DFT results

C8H19NO8 (space group P-1) by r²SCAN+rVV10 -> H–O nearest-neighbor distance 0.98 Å, H–N nearest-neighbor distance 1.03 Å, C–H nearest-neighbor distance 1.09 Å, C–O nearest-neighbor distance 1.22 Å
La3RhSi3 (space group C2/m) by r2SCAN -> Rh–Si nearest-neighbor distance 2.36 Å, distance between nearest silicon atoms 2.48 Å, La–Si nearest-neighbor distance 2.96 Å